Simulation summary

Ta-Cu compound TaCu₂ (P6/mmm) / DFT-r2SCAN / nearest neighbours (Cu–Cu) 2.45 Å / nearest neighbours (Ta–Ta) 2.60 Å
SrMnFeP2 (I-4m2) / DFT-r2SCAN / nearest neighbours (Fe–P) 2.34 Å / nearest neighbours (Mn–P) 2.34 Å / nearest neighbours (Sr–P) 3.27 Å
F2 O1 Re1 (C2/m) / r²SCAN+rVV10 / nearest neighbours (Re–F) 1.86 Å / nearest neighbours (Re–O) 1.86 Å
Tl3Sc2SbSe6 (C2/m) / r²SCAN+rVV10 / nearest neighbours (Sc–Se) 2.73 Å / nearest neighbours (Sb–Se) 2.84 Å / nearest neighbours (Tl–Se) 3.20 Å